crystal & symmetry & functional & frequency ω of the strongest infrared-active mode [cm-1] & band strength A of the most intense IR absorption [km/mol] & summed IR intensity ΣI_IR [km/mol] & largest ω$_{LO}$ among the polar modes [cm-1] \\
\hline
Er$_2$OS$_2$ & No. 14 & r²SCAN & 445 & 374 & 3164 & 509 \\